compound  system  theory  result
antipolar orthorhombic (Pbca) HfO2 co-doped with 3.12 cat.% La and 3.12 cat.% P  stress-free, Hf30LaPO64 SQS supercell, one configuration  r2SCAN+rVV10  average Bader charge per La atom 2.15 e; average Bader charge per Hf atom 2.73 e; average Bader charge per P atom 3.83 e; average Bader charge per O atom -1.37 e
La/H co-substituted polar orthorhombic Hf0.5Zr0.5O2, La at 6.25% of the cation sublattice and H at 3.12% of the anion sublattice  stress-free, Hf15Zr15La2O62H2 SQS supercell, one configuration  r2SCAN+rVV10  average Bader charge per La atom 2.12 e; average Bader charge per Hf atom 2.72 e; average Bader charge per Zr atom 2.68 e; average Bader charge per O atom -1.35 e; average Bader charge per H atom -0.63 e
antipolar orthorhombic (Pbca) Hf0.5Zr0.5O2 co-doped with 6.25 cat.% La and 6.25 cat.% Ta  epitaxially strained to the (001) plane of the polar phase at +2% biaxial strain, in its own lowest-energy orientation, single Hf14Zr14La2Ta2O64 SQS  r2SCAN+rVV10  average Bader charge per La atom 2.15 e; average Bader charge per Hf atom 2.73 e; average Bader charge per Zr atom 2.69 e; average Bader charge per Ta atom 3.03 e; average Bader charge per O atom -1.35 e